Computed values

formula  symmetry  case  theory  remark  diffusion barrier at -2% equibiaxial strain in the (001) plane [eV]
monoclinic HfO₂  -  Cᵢ diffusion, path: the lowest for long-range travel within one plane, charge -2  DFT-r2SCAN  a rival form or path lies close; it may have changed its form; not checked against measurements  1.847
4H-SiC  P6₃mc, No. 186  Coᵢ diffusion, path: the lowest for long-range travel within one plane, charge 0  DFT-r2SCAN  the supercell may bias an open shell's anisotropy; a doubtful electronic state; it may have changed its form; not checked against measurements  1.953